Calculations on the reaction O-H* + ZnEt2 → O-ZnEt* + C2H6 (first ligand exchange) on hydroxylated β-Ga2O3(010), with 5.8 terminal OH and 5.8 bridging OH per nm² (1.37 nm² cell) with r²SCAN+rVV10 (remark: charges from the smooth valence density) yield a Bader charge QB (reacting H, TS) of 0.49 e, a Bader charge QB (reacting Zn, TS) of 1.00 e and a Bader charge QB (reacting C, TS) of -0.34 e.